DFT results

r²SCAN + spin-orbit coupling gives Nb₃AsTe₃ [P6₃/m, no. 176] (r2SCAN lattice parameters and atomic positions) an areal ballistic conductance for transport normal to the (0001) plane of 0.204 ×10¹⁵ S/m², an areal ballistic conductance for transport normal to the (10-10) plane of 0.0933 ×10¹⁵ S/m², an areal ballistic conductance for transport normal to the (11-20) plane of 0.0927 ×10¹⁵ S/m² and an areal ballistic conductance for transport normal to the (10-11) plane of 0.193 ×10¹⁵ S/m². LAK predicts that Nb3Be2 [P4/mbm] (remark: not checked against measurements) has an areal ballistic conductance for transport normal to the (001) plane of 0.897 ×10¹⁵ S/m², an areal ballistic conductance for transport normal to the (100) plane of 0.743 ×10¹⁵ S/m², an areal ballistic conductance for transport normal to the (110) plane of 0.682 ×10¹⁵ S/m², an areal ballistic conductance for transport normal to the (101) plane of 0.879 ×10¹⁵ S/m², an areal ballistic conductance for transport normal to the (111) plane of 0.856 ×10¹⁵ S/m² and a ⟨G/A⟩ in the ballistic limit, averaged over all plane normals of 0.795 ×10¹⁵ S/m². r2SCAN meta-GGA predicts that ZrTiAs [I4/mmm] (r2SCAN structure) has an areal ballistic conductance for transport normal to the (001) plane of 0.191 ×10¹⁵ S/m², an areal ballistic conductance for transport normal to the (100) plane of 0.532 ×10¹⁵ S/m², an areal ballistic conductance for transport normal to the (110) plane of 0.473 ×10¹⁵ S/m², an areal ballistic conductance for transport normal to the (101) plane of 0.519 ×10¹⁵ S/m² and an areal ballistic conductance for transport normal to the (111) plane of 0.469 ×10¹⁵ S/m². HSE06 hybrid DFT predicts that B2 MgAu (r2SCAN lattice parameters and atomic positions) has an areal ballistic conductance for transport normal to the (001) plane of 0.817 ×10¹⁵ S/m², an areal ballistic conductance for transport normal to the (110) plane of 0.846 ×10¹⁵ S/m² and an areal ballistic conductance for transport normal to the (111) plane of 0.891 ×10¹⁵ S/m². DFT (PBEsol) gives Sc₂Pt₃Si₂ [Pbam, no. 55] (structure optimized with r2SCAN, axes chosen so that b > a > c) an areal ballistic conductance for transport normal to the (001) plane of 0.181 ×10¹⁵ S/m², an areal ballistic conductance for transport normal to the (100) plane of 0.0795 ×10¹⁵ S/m², an areal ballistic conductance for transport normal to the (010) plane of 0.147 ×10¹⁵ S/m², an areal ballistic conductance for transport normal to the (110) plane of 0.116 ×10¹⁵ S/m², an areal ballistic conductance for transport normal to the (101) plane of 0.162 ×10¹⁵ S/m² and an areal ballistic conductance for transport normal to the (011) plane of 0.181 ×10¹⁵ S/m². RPBE gives CuS2 [Pnnm] (remark: not checked against measurements) an areal ballistic conductance for transport normal to the (111) plane of 0.591 ×10¹⁵ S/m² and a ⟨G/A⟩ in the ballistic limit, averaged over all plane normals of 0.587 ×10¹⁵ S/m². DFT (PBEsol) gives CaCu₅ [P6/mmm, no. 191] (r2SCAN lattice parameters and atomic positions) an areal ballistic conductance for transport normal to the (0001) plane of 0.918 ×10¹⁵ S/m², an areal ballistic conductance for transport normal to the (10-10) plane of 0.664 ×10¹⁵ S/m², an areal ballistic conductance for transport normal to the (11-20) plane of 0.686 ×10¹⁵ S/m² and an areal ballistic conductance for transport normal to the (10-11) plane of 0.877 ×10¹⁵ S/m². LAK predicts that NbPdSi [Pnma, no. 62] (r2SCAN-relaxed structure, b < a < c) has an areal ballistic conductance for transport normal to the (001) plane of 0.418 ×10¹⁵ S/m², an areal ballistic conductance for transport normal to the (100) plane of 0.410 ×10¹⁵ S/m², an areal ballistic conductance for transport normal to the (010) plane of 0.384 ×10¹⁵ S/m², an areal ballistic conductance for transport normal to the (110) plane of 0.381 ×10¹⁵ S/m², an areal ballistic conductance for transport normal to the (101) plane of 0.419 ×10¹⁵ S/m² and an areal ballistic conductance for transport normal to the (011) plane of 0.383 ×10¹⁵ S/m². DFT (PBEsol) predicts that LaRu₂P₂ [I4/mmm, no. 139] (r2SCAN lattice parameters and atomic positions) has an areal ballistic conductance for transport normal to the (001) plane of 0.699 ×10¹⁵ S/m², an areal ballistic conductance for transport normal to the (100) plane of 0.445 ×10¹⁵ S/m², an areal ballistic conductance for transport normal to the (110) plane of 0.435 ×10¹⁵ S/m², an areal ballistic conductance for transport normal to the (101) plane of 0.510 ×10¹⁵ S/m² and an areal ballistic conductance for transport normal to the (111) plane of 0.474 ×10¹⁵ S/m². LAK predicts that Hf₂Al₃ [Fdd2, no. 43] (structure optimized with r2SCAN, axes chosen so that b > a > c) has an areal ballistic conductance for transport normal to the (001) plane of 0.495 ×10¹⁵ S/m², an areal ballistic conductance for transport normal to the (100) plane of 0.387 ×10¹⁵ S/m², an areal ballistic conductance for transport normal to the (010) plane of 0.342 ×10¹⁵ S/m², an areal ballistic conductance for transport normal to the (110) plane of 0.364 ×10¹⁵ S/m², an areal ballistic conductance for transport normal to the (101) plane of 0.463 ×10¹⁵ S/m² and an areal ballistic conductance for transport normal to the (011) plane of 0.474 ×10¹⁵ S/m². DFT (PBEsol) predicts that Sc₄Rh₇Ge₆ [Im-3m, no. 229] (r2SCAN lattice parameters and atomic positions) has an areal ballistic conductance for transport normal to the (001) plane of 0.356 ×10¹⁵ S/m², an areal ballistic conductance for transport normal to the (110) plane of 0.375 ×10¹⁵ S/m² and an areal ballistic conductance for transport normal to the (111) plane of 0.377 ×10¹⁵ S/m². r2SCAN meta-GGA predicts that KRh₂P₂ [I4/mmm, no. 139] (r2SCAN lattice parameters and atomic positions) has an areal ballistic conductance for transport normal to the (001) plane of 0.0712 ×10¹⁵ S/m², an areal ballistic conductance for transport normal to the (100) plane of 0.390 ×10¹⁵ S/m², an areal ballistic conductance for transport normal to the (110) plane of 0.384 ×10¹⁵ S/m², an areal ballistic conductance for transport normal to the (101) plane of 0.374 ×10¹⁵ S/m² and an areal ballistic conductance for transport normal to the (111) plane of 0.376 ×10¹⁵ S/m². r²SCAN + spin-orbit coupling predicts that Sr₂Cu₂O₅ [Pbam, no. 55] (structure optimized with r2SCAN, axes chosen so that b > a > c) (remark: it has a gap, or nearly one, in some functional, so may be no metal) has an areal ballistic conductance for transport normal to the (001) plane of 0.196 ×10¹⁵ S/m², an areal ballistic conductance for transport normal to the (100) plane of 0.0995 ×10¹⁵ S/m², an areal ballistic conductance for transport normal to the (010) plane of 0.0711 ×10¹⁵ S/m², an areal ballistic conductance for transport normal to the (110) plane of 0.0981 ×10¹⁵ S/m², an areal ballistic conductance for transport normal to the (101) plane of 0.177 ×10¹⁵ S/m² and an areal ballistic conductance for transport normal to the (011) plane of 0.187 ×10¹⁵ S/m². r2SCAN meta-GGA gives ZrRhGe [Pnma] (r2SCAN structure, axes b < a < c) an areal ballistic conductance for transport normal to the (111) plane of 0.450 ×10¹⁵ S/m². LAK gives W2N [I41/amd] (remark: not checked against measurements; the lattice has imaginary phonons at 295 K in one or more functionals) an areal ballistic conductance for transport normal to the (001) plane of 0.715 ×10¹⁵ S/m², an areal ballistic conductance for transport normal to the (100) plane of 0.867 ×10¹⁵ S/m², an areal ballistic conductance for transport normal to the (110) plane of 0.861 ×10¹⁵ S/m², an areal ballistic conductance for transport normal to the (101) plane of 0.859 ×10¹⁵ S/m², an areal ballistic conductance for transport normal to the (111) plane of 0.860 ×10¹⁵ S/m² and a ⟨G/A⟩ in the ballistic limit, averaged over all plane normals of 0.839 ×10¹⁵ S/m². LAK predicts that Rh3Pb2Se2 [R-3m] (r2SCAN structure) has an areal ballistic conductance for transport normal to the (0001) plane of 0.242 ×10¹⁵ S/m², an areal ballistic conductance for transport normal to the (10-10) plane of 0.280 ×10¹⁵ S/m², an areal ballistic conductance for transport normal to the (11-20) plane of 0.279 ×10¹⁵ S/m² and an areal ballistic conductance for transport normal to the (10-11) plane of 0.280 ×10¹⁵ S/m².